Calculated properties

Q: What does PBEsol give for monoclinic CuLaS2 (space group #14) (P = 8 GPa)?
A: The maximum first-shell bond length around sulfur is 2.432 Å and the ΔV/V0 is -8.501 %.

Q: What does r2SCAN+rVV10 give for monoclinic MnPS3 (space group #12) (+1.5% uniaxial strain parallel to [010])?
A: The maximum first-shell bond length around sulfur is 2.029 Å and the mean lateral strain ε_lat is -0.307 %.

Task: estimate the r2SCAN result for orthorhombic In2TeS (space group #46) (-1% uniaxial strain parallel to [100]).
Answer: maximum first-shell bond length around sulfur 2.493 Å and mean lateral strain ε_lat 0.277 %

Task: estimate the PBE+D3(BJ) result for TaMo2ReS8 (space group Pmm2) (+1% biaxial strain in the (010) plane).
Answer: maximum first-shell bond length around sulfur 2.453 Å and lattice strain Δd/d0 of the (010) planes -0.338 %

Q: What does PBE+D3(BJ) give for orthorhombic Mo3WS8 (space group #44)?
A: The maximum first-shell bond length around sulfur is 2.406 Å.

Q: What does r2SCAN give for monoclinic Pb5S4Se (space group #12) (biaxially strained by +3% in the (001) plane)?
A: The maximum first-shell bond length around sulfur is 3.081 Å and the lattice strain Δd/d0 of the (001) planes is -2.114 %.

Q: What does PBE+D3(BJ) give for MoW3S6Se2 (space group Cm) (+1.6% uniaxial strain along [001])?
A: The maximum first-shell bond length around sulfur is 2.427 Å and the mean lateral strain ε_lat is -0.266 %.

Task: estimate the PBE result for orthorhombic MnSO4 (space group #63) (biaxially strained by +1.5% in the (100) plane).
Answer: maximum first-shell bond length around sulfur 1.512 Å and lattice strain Δd/d0 of the (100) planes -0.890 %

Q: What does r2SCAN+D3(BJ) give for monoclinic WNbS4 (space group #8) (-3% uniaxial strain parallel to [010])?
A: The maximum first-shell bond length around sulfur is 2.479 Å and the mean lateral strain ε_lat is 0.522 %.

Q: What does PBE give for orthorhombic GaIn2S3 (space group #71) (biaxially strained by -1.5% in the (001) plane)?
A: The maximum first-shell bond length around sulfur is 2.819 Å and the lattice strain Δd/d0 of the (001) planes is 1.272 %.

Q: What does PBEsol give for lautite (CuAsS) (space group #62)?
A: The maximum first-shell bond length around sulfur is 2.281 Å.

Q: What does PBEsol give for orthorhombic ZnMn2S3 (space group #71) (+1.5% uniaxial strain parallel to [001]) (remark: not the ground state)?
A: The maximum first-shell bond length around sulfur is 2.514 Å and the mean lateral strain ε_lat is -0.322 %.

Task: estimate the PBEsol result for orthorhombic WOS (space group #65) (+1% uniaxial strain parallel to [100]).
Answer: maximum first-shell bond length around sulfur 2.370 Å and mean lateral strain ε_lat -0.239 %

Task: estimate the r2SCAN+D3(BJ) result for monoclinic TiZr2SSe5 (space group #8) (-1% uniaxial strain parallel to [010]).
Answer: maximum first-shell bond length around sulfur 2.539 Å and mean lateral strain ε_lat 0.214 %

Task: estimate the r2SCAN+D3(BJ) result for monoclinic MoWS2Se2 (space group #8) (biaxially strained by +1.5% in the (100) plane).
Answer: maximum first-shell bond length around sulfur 2.426 Å and lattice strain Δd/d0 of the (100) planes -0.857 %

Task: estimate the PBE+D3(BJ) result for monoclinic Sn3HfS7Se (space group #6) (+2% uniaxial strain parallel to [100]).
Answer: maximum first-shell bond length around sulfur 2.736 Å and mean lateral strain ε_lat -0.493 %

Task: estimate the r2SCAN+D3(BJ) result for demicheleite-(Br) (BiSBr) (space group Pnma) (+2.4% uniaxial strain along [010]).
Answer: maximum first-shell bond length around sulfur 2.742 Å and mean lateral strain ε_lat -0.887 %

Task: estimate the r2SCAN result for orthorhombic TaCuS3 (space group #62) (biaxially strained by +1% in the (001) plane).
Answer: maximum first-shell bond length around sulfur 2.748 Å and lattice strain Δd/d0 of the (001) planes -0.982 %

Task: estimate the PBEsol result for orthorhombic TlCsP2S6 (space group #44) (biaxially strained by +1.2% in the (100) plane).
Answer: maximum first-shell bond length around sulfur 2.150 Å and lattice strain Δd/d0 of the (100) planes -0.282 %

Q: What does r2SCAN give for monoclinic SnCu2S3 (space group #8) (-2% uniaxial strain parallel to [100])?
A: The maximum first-shell bond length around sulfur is 2.526 Å and the mean lateral strain ε_lat is 0.737 %.

Q: What does PBE give for Sn2S3Te (space group Ima2)?
A: The maximum first-shell bond length around sulfur is 2.662 Å.

Q: What does PBE+D3(BJ) give for orthorhombic MoW2NbS8 (space group #25)?
A: The maximum first-shell bond length around sulfur is 2.451 Å.

Task: estimate the rev-vdW-DF2 result for monoclinic PdSeS (space group #14) (+2% uniaxial strain parallel to [001]).
Answer: maximum first-shell bond length around sulfur 2.404 Å and mean lateral strain ε_lat -2.369 %

Task: estimate the PBE+D3(BJ) result for Ta4S3Se5 (space group Pm) (-0.5% biaxial strain in the (001) plane).
Answer: maximum first-shell bond length around sulfur 2.474 Å and lattice strain Δd/d0 of the (001) planes 0.153 %

Q: What does r2SCAN give for monoclinic Sn4Se5S3 (space group #8) (biaxially strained by -1% in the (010) plane)?
A: The maximum first-shell bond length around sulfur is 2.607 Å and the lattice strain Δd/d0 of the (010) planes is 0.527 %.

Q: What does PBE give for orthorhombic WZrS2 (space group #25)?
A: The maximum first-shell bond length around sulfur is 2.590 Å.

Task: estimate the r2SCAN result for monoclinic AlCdS2Cl (space group #10) (P = 1.5 GPa).
Answer: maximum first-shell bond length around sulfur 2.513 Å and ΔV/V0 -3.154 %

Q: What does PBEsol give for orthorhombic SnSr2S4 (space group #40) (biaxially strained by -1.2% in the (010) plane)?
A: The maximum first-shell bond length around sulfur is 2.431 Å and the lattice strain Δd/d0 of the (010) planes is 1.030 %.

Task: estimate the PBE+D3(BJ) result for monoclinic Sb2SSeI2 (space group #11) (-0.8% uniaxial strain parallel to [001]).
Answer: maximum first-shell bond length around sulfur 2.686 Å and mean lateral strain ε_lat 0.204 %

Task: estimate the r2SCAN result for orthorhombic Ga2HgS4 (space group #40) (biaxially strained by +2.4% in the (001) plane).
Answer: maximum first-shell bond length around sulfur 2.570 Å and lattice strain Δd/d0 of the (001) planes -2.818 %

Q: What does PBEsol give for monoclinic RbSO2F (space group #11) (biaxially strained by +2% in the (001) plane)?
A: The maximum first-shell bond length around sulfur is 1.478 Å and the lattice strain Δd/d0 of the (001) planes is -0.935 %.

Q: What does PBEsol give for monoclinic NbInO2S2 (space group #4) (biaxially strained by -1.6% in the (001) plane)?
A: The maximum first-shell bond length around sulfur is 3.141 Å and the lattice strain Δd/d0 of the (001) planes is 0.964 %.